Calculated properties

Formula & Case & Theory & Maximum Rh–C bond distance in the adsorbate [Å] \\
\hline
Rh(acac)(CO)₂ adsorbed on Rh(211) precovered with 11.2 H per nm² & 1.78 nm² cell, acac: acetylacetonate & rev-vdW-DF2 & 2.03 \\